Computed values

RbUO3 [Pm-3m, no. 221] | r2SCAN+rVV10 | density 7.66 g/cm³ | energy above competing phases -65 meV/atom | cohesive energy 6.29 eV/atom
Ca2NiO4 [I4/mmm, no. 139] | r2SCAN | density 4.27 g/cm³ | energy above competing phases 65 meV/atom | cohesive energy 5.12 eV/atom | states at Fermi level 0.45 per eV per atom
MgSnAsP [I2_12_12_1, no. 24] | r2SCAN | density 3.93 g/cm³ | energy above competing phases 3 meV/atom | cohesive energy 3.22 eV/atom
Be2SnSiAs4 [I-4] | r2SCAN | density 4.68 g/cm³ | energy above competing phases 15 meV/atom | cohesive energy 3.62 eV/atom
Cu2SnTeSe2 [Imm2, no. 44] | r2SCAN | density 5.89 g/cm³ | energy above competing phases 27 meV/atom | cohesive energy 3.34 eV/atom | states at Fermi level 0.01 per eV per atom
Cs2Zn3S4 [Ibam, no. 72] | r2SCAN | density 4.23 g/cm³ | energy above competing phases -35 meV/atom | cohesive energy 3.13 eV/atom [measured: density = 4.22 g/cm³ (Cs2Mn3S4 type, directly measured density)]
CdAl4As4S [R3m, no. 160] | r2SCAN | density 3.94 g/cm³ | energy above competing phases -11 meV/atom | cohesive energy 3.66 eV/atom
MgBeTe2 [I-42d, no. 122] | r2SCAN | density 4.31 g/cm³ | energy above competing phases 38 meV/atom | cohesive energy 3.24 eV/atom